{"formula": "Hf2Zr2S3Se5", "sg": "P3m1", "xc": "PBE+D3(BJ)", "ΔHf [eV atom⁻¹]": -1.47}
{"formula": "V2RhCoGe2(100)", "sg": "Pmn21", "case": "slab thickness = 5.6 Å", "xc": "DFT (PBE)", "DOS within ~0.2 eV of EF [states/eV per atom]": 1.013}
{"formula": "Ga2Al2BP5", "sg": "Cm", "xc": "DFT (PBE)", "unit-cell edge length a [Å]": 6.522, "b [Å]": 3.765, "lattice constant c [Å]": 15.67}
{"formula": "InGa2Al2Sb5(11-20)", "sg": "R3m", "case": "slab thickness = 4.4 Å", "xc": "DFT (PBEsol)", "average nearest-neighbour interatomic distance [Å]": 2.630, "vertical distance between the film's topmost and bottommost nuclei [Å]": 3.097, "min. internuclear distance [Å]": 2.601}
{"formula": "In2Ga4As5N", "sg": "Cm", "xc": "PET-OMat-S (machine-learned potential)", "highest Γ-point phonon frequency of the simulation cell [1/cm]": 497.8}
{"formula": "HfSeTe", "sg": "P3m1", "case": "free-standing 2D crystal, 2 layers thick", "xc": "optB88-vdW", "remark": "doubtful", "work function [eV]": 4.92}
{"formula": "MgNiO2(11-20)", "sg": "R-3m", "case": "slab thickness = 9.0 Å", "xc": "DFT (PBE)", "average nearest-neighbour interatomic distance [Å]": 2.041, "vertical distance between the film's topmost and bottommost nuclei [Å]": 7.359, "min. internuclear distance [Å]": 1.994}
{"formula": "TiVO3", "sg": "R-3", "case": "neutral vanadium self-interstitial, supercell size: 40 atoms", "xc": "DFT (PBE)", "remark": "not the ground state", "maximum atomic displacement in the host lattice [Å]": 0.271}